First-principles data

PW6B95-D3(BJ)//ωB97X-D3(BJ) run on pre-reaction complex of the gas-phase protolysis Al(NH2)F2 + NH3 → Al(NH2)2F + HF, 2S+1 = 1 (remark: not checked against measurements) finished: enthalpy at 298 K relative to the separated reactants = -129.7 kJ/mol
r2SCAN-D4//ωB97X-D3(BJ) run on prereaction complex for the ligand exchange Hf(C2H5)2F2(g) + Zn(C2H5)2(g) → Hf(C2H5)3F(g) + Zn(C2H5)F(g), 2S+1 = 1 (remark: not checked against measurements) finished: enthalpy at 298 K relative to the separated reactants = -27.5 kJ/mol